Simulation summary

Zr5C4 (R-3m, rhombohedral) was studied in hybrid DFT (HSE06) (remark: doubtful: it includes the strain energy of another functional's geometry), where its E_form equals -0.93 eV per atom.